Calculated properties

Crystal  Symmetry  Functional  Result  expt.
YAuSn  No. 186  PBEsol  theoretical energy band gap 0.0 eV  -
rock-salt RbI  Fm-3m  PBEsol  cell length a 7.300 Å; density ρ 3.626 g/cm³; average nearest-neighbor distance ⟨dNN⟩ 3.650 Å; mean separation ⟨d⟩ between rubidium and its 6 closest neighbors 3.650 Å  a = 7.325 Å (NaCl structure, x-ray diffraction), density 3.48 g/cm³